DFT results

crystal	space group	case	theory	remark	frequency of the lowest Γ-point optical mode (negative values denote imaginary frequencies) [cm^-1]
Al2 Co1 Cu1	Fm-3m, No. 225	-	PET-OMat-S (machine-learned potential)	-	151.0
Cu1 Mn5 Se6	R-3, No. 148	-	MACE-MPA-0 (machine-learned potential)	not the ground state	36.22
ordered Ge0.5Si0.5O2	Cmmm, No. 65	ε_[010] = +3%, uniaxial	optB88-vdW	-	188.9
3R-GaSe	-	(0001) biaxial strain, ε = +0.75%	PBE+D3(BJ)	-	55.13